Simulation summary

At the r²SCAN+rVV10//rev-vdW-DF2 level, the reaction Rh(CH3CH(CH2)CH3)F* → Rh(CH3CH(CH2)CH3)* + F* on Al/Rh-terminated RhAl(110) (remark: this method puts whole depositions too far uphill) shows a reaction energy (each species adsorbed separately) of -0.22 eV.
At the RPBE//rev-vdW-DF2 level, H loss from cyclo[CH(CH3)CH2CH2CH2CH2CH2]* to the surface, giving cyclo[C(CH3)CH2CH2CH2CH2CH2]* + H*, on Mo(110) (remark: not checked against measurements) shows a reaction energy (each species adsorbed separately) of 0.36 eV.
According to DFT-r2SCAN, an O atom (bonded to 2 In, 1 Ga and 1 Zn; 3.10 Å from the defect) at an O vacancy (charge 0; the missing O was bonded to 2 In and 1 Ga; nearest metals Ga at 1.2 Å, In at 1.8 Å, In at 2.6 Å, Ga at 3.3 Å and Zn at 3.6 Å) in low-density amorphous structure of InGaZnO4 at 5.53 grams per cubic centimetre (remark: such values missed their lab check; a learned potential made the glass) has a quadrupole coupling C_Q of ¹⁷O of -3.12 MHz and a field-gradient asymmetry η of 0.53.
At the DFT-r2SCAN level, the fcc Rh Σ25(430)[001] STGB shows a radius of the largest interstitial hole, to the nearest nucleus of 2.15 Å.
At the r²SCAN+rVV10 level, an m-HfO2 (-111) slab in vacuum (P21/c, 5 cation layers) (44 Å² surface cell, 1 HCl added to each of the top and bottom faces) (remark: not checked against measurements) shows a mean bond length of OH bound to 2 cations (at the surface) of 2.15 Å and a mean Bader charge of OH bound to 2 cations (at the surface) of -0.67 e.
At the rev-vdW-DF2 level, an adsorbed ruthenium cluster of 6 atoms on clean GaN(10-10) (most stable cluster geometry obtained, surface reaction not included) (remark: the same calculation in r2SCAN+rVV10 missed its lab check; a larger cell may hold a lower, longer shape; the flat form isn't level) shows a binding energy per atom against isolated adatoms (positive if bound) of 1.94 eV, an energy to detach one atom as an isolated adatom of 2.68 eV, an energy per atom relative to the bulk metal of 1.91 eV, a binding energy per atom against free atoms (positive if bound) of 5.25 eV, an energy to split into adsorbed clusters of 4 and 2 atoms of 2.70 eV and an energy to split into adsorbed clusters of 3 and 3 atoms of 4.69 eV.
At the DFT-HSE06 level, a vacancy on an O site in a stack of m-HfO2(010) with Pt(111) electrodes on both sides (site in the monoclinic-phase HfO2 film with 3 Hf bonds, 7.1 Å from the electrode's outermost plane at interface 1, 9.4×10¹³ cm⁻²) (remark: one site in one model; includes a false magnetism of the electrode) shows a charge state at the electrode's Fermi level of 2 e, a number of Bader electrons that the electrode gains from the defect of 0.82 and a shortest distance across the vacancy, Hf-Hf of 3.66 Å.
At the PBEsol + Landauer transport level, the Σ25 (430)[001] symmetric tilt grain boundary in fcc Cu (remark: the same calculation in r2SCAN missed its lab check) shows a specific resistance of 0.0795 fΩ m², a mean electron reflection probability of 8.50 % and a Landauer conductance per area of 1.070 ×10¹⁵ S/m².
At the rev-vdW-DF2 level, Ir(cyclo[C(CH2)CHCHCHCH])(chd) adsorbed on Ir(211) (chd: 1,3-cyclohexadiene) (remark: a pose with a barely broken bond is lower; some starts fell apart, so it may be short-lived) shows a shortest bond from adsorbate Ir to surface Ir of 2.60 Å, a shortest bond from adsorbate C to surface Ir of 2.13 Å, a longest Ir-C bond length within the adsorbate of 2.17 Å and a longest C-C bond length within the adsorbate of 1.54 Å.
At the rev-vdW-DF2 level, atomic Cu adsorbed on Al-terminated θ-CuAl2(001) precovered with 10.9 Al per nm² (1.46 nm² cell) (remark: this method missed its lab check on clean surfaces) shows a formation energy (against Cu(s)) of -0.41 eV.
According to HISS, near-interface V_N in a SiO2/Si3N4 stack (z = 3.6 Å into a-Si3N4 (z = 0 at interface 2), bonding neighbors: 3 Si) (remark: one site in one model; shallow levels aren't counted) has a stable charge with the Fermi level at the VBM of amorphous Si3N4 of 1 e and a stable charge with the Fermi level at the CBM of amorphous Si3N4 of -2 e.
According to r²SCAN+rVV10//rev-vdW-DF2, monoclinic Mo8O23 (P2/c) (remark: not checked against measurements; its phonons are doubtful) has a harmonic enthalpy of formation at 298 K (from solid Mo and O2 gas at 1 bar) of -2.096 eV/atom.